{"formula": "cyclo[C(CHCH)CCCHCH] adsorbed on Al-terminated NiAl(100)", "xc": "optB88-vdW//rev-vdW-DF2", "remark": "the same calculation in rev-vdW-DF2 missed its lab check", "formation energy with CH4(g) and H2(g) as reference states [eV]": 6.49}
{"formula": "Rh(CH2CHCHCH2)Cp adsorbed on Rh(111) precovered with 1.9 (Cp) per nm²", "case": "1.57 nm² cell", "xc": "r²SCAN+rVV10//rev-vdW-DF2", "remark": "the same calculation in rev-vdW-DF2 missed its lab check on clean surfaces; the slab's lower magnetic state isn't used", "formation energy (against Rh(CH2CHCHCH2)Cp(g)) [eV]": -2.05, "change in adsorption energy relative to the clean surface (positive = weaker binding) [eV]": 1.24}